Calculations on the loss of one H atom from adsorbed Ir(CH2CHCH2)(CO)3 to the Ir(211) surface, leaving Ir(CH2CCH2)(CO)3* and H*, at a CO precoverage of 7.7 per nm² (surface cell area 1.82 nm²) with r²SCAN+rVV10//rev-vdW-DF2 (remark: the same calculation in rev-vdW-DF2 missed its lab check on clean surfaces' barriers) yield an energy of the transition state relative to the gas-phase reactant of -3.29 eV and an energy of the transition state less that on the clean surface, both relative to the gas of 1.41 eV. With rev-vdW-DF2, we obtain for the reaction Ru(cymene)(tmm)* → Ru(cymene)* + tmm* on Ru(0001) precovered with 5.0 O per nm² (1.59 nm² cell, cymene: p-cymene, tmm: trimethylenemethane) (remark: this method missed its lab check on clean surfaces' barriers; the path may rise further; any barrier to entering the layer is left out; only an estimate, as no saddle converged) an energy of the transition state relative to the gas-phase reactant of -0.21 eV. With RPBE//rev-vdW-DF2, we obtain for *MoO2Br2 → *MoOBr2 + *O on Mo(321) predosed with oxygen to 10.8 atoms nm⁻² (surface cell area 1.11 nm²) (remark: the barrier may be too high, as the path starts above the reactants' lowest state; the saddle has no imaginary mode on a rigid slab; the surface itself rearranges; the layer rearranges into a higher form than its reference, and a lower one may exist) an energy of the transition state relative to the gas-phase reactant of -0.18 eV and an energy of the transition state less that on the clean surface, both relative to the gas of 4.01 eV. With r²SCAN+rVV10//rev-vdW-DF2, we obtain for CO loss from adsorbed Rh(hfac)(CO)2, Rh(hfac)(CO)2* → Rh(hfac)(CO)* + CO*, on Rh(211) at an Al precoverage of 5.6 nm⁻² (1.78 nm² cell, hfac: hexafluoroacetylacetonate) (remark: the same calculation in rev-vdW-DF2 missed its lab check on clean surfaces' barriers; the slab's lower magnetic state isn't used) an energy of the transition state relative to the gas-phase reactant of -5.92 eV.